- B4Ba4CaLiO28Si8 (Cm): PBE0 V/N 13.4 Å³ per atom
- ThZn11 (I41/amd): r2SCAN meta-GGA (remark: another defect is cheaper) lowest formation energy of an AB + BA antisite defect pair 3.66 eV
- Co2Sn2Th (P4/nmm): r2SCAN meta-GGA B0 104 GPa
- AuTe4Y5 (I4/m), (100) surface plane: r2SCAN meta-GGA E_surf 0.72 J m⁻²
- Hg12Mg3NiSe16 (Fmm2): r2SCAN+rVV10 formation energy from the elements -0.44 eV/atom
- LuOI (lutetium oxyiodide) (P4/nmm): G₀W₀@r2SCAN one-shot GW band gap 5.12 eV
- Hf2N3Y2 (R-3m): r2SCAN+rVV10 ρ_calc 9.23 g/cm3, energy relative to competing phases 123 meV per atom, cohesive energy Ec 6.87 eV/atom, total DOS at the Fermi energy 0.43 per eV per atom
- KNa2 (Fd-3m): r2SCAN+rVV10 ρ_calc 0.97 g/cm3, energy relative to competing phases -3 meV per atom, cohesive energy Ec 1.07 eV/atom, total DOS at the Fermi energy 0.56 per eV per atom
- SrCrF4 (I4/mcm), metal: Sr, role: anode: r2SCAN+U average discharge voltage to a 0.05 V cutoff vs. Sr metal 2.27 V, Sr storage capacity down to 0.05 V 249 mAh/g, volume expansion on discharge to 0.05 V vs. Sr metal 25 %
- Sc2GaTe (P63/mmc), (10-12) surface: DFT-LDA E_surf 0.76 J m⁻²
- zinc-blende gallium bismuthide, (110) surface plane: r2SCAN+rVV10 E_surf 0.53 J m⁻²
- Ag8In8PSe8Te7 (C2): HSEsol ρ_calc 5.93 g/cm3, energy relative to competing phases 50 meV per atom
- Al2GeZr (I-4m2): r2SCAN meta-GGA ρ_calc 5.30 g/cm3, cohesive energy Ec 4.64 eV/atom, total DOS at the Fermi energy 0.178 per eV per atom
- V2Mo2C3 (C2/m): a learned potential, harmonic, on a structure that the potential relaxed and DFT didn't wavenumber of the lowest-lying q = 0 optical phonon computed with an ML potential (negative for an unstable mode) 173 cm^-1, MLIP highest zone-center phonon frequency without the non-analytical correction 736 cm^-1, phonon ω_min over cell-doubling q (ML potential, < 0 if imaginary) 123 cm^-1, largest imaginary phonon frequency from a machine-learning potential (given as negative, 0 if none) 0 cm^-1, phonon ω_max (MLIP) 744 cm^-1, first moment of the normalised phonon DOS from a machine-learned potential 408 cm^-1
- gamma-lead tetragermanate: r2SCAN meta-GGA depth of the in-gap state of the self-trapped hole 2.25 eV, self-trapping energy of the hole polaron 0.85 eV
- AgKS (Pnma): r2SCAN meta-GGA ρ_calc 3.13 g/cm3, energy relative to competing phases -20 meV per atom, cohesive energy Ec 3.03 eV/atom
- Heusler Co2FeSn, (311) surface plane: r2SCAN meta-GGA E_surf 1.86 J m⁻²
- WSiO5 (C2/c): r2SCAN meta-GGA V/N 12.6 Å³ per atom
- Co4Fe5 (I4/mmm), (110) surface plane: r2SCAN meta-GGA electron work function 4.93 eV
- ScTi2Pb (Cmcm): DFT (PBEsol) shear modulus of elasticity 49 GPa, E-modulus 124 GPa
- CdO4Zn3 (I-42m): HSE06 hybrid DFT net magnetization 0.00 μ_B/atom
- Re2TaW (Fm-3m): r2SCAN meta-GGA net magnetization 0.00 μ_B/atom
- CaNb8O14 (Pbam): r2SCAN meta-GGA ρ_calc 5.98 g/cm3, energy relative to competing phases 10 meV per atom, cohesive energy Ec 6.80 eV/atom
- hexagonal AlGdPd, (21-30) surface plane: r2SCAN meta-GGA E_surf 1.34 J m⁻²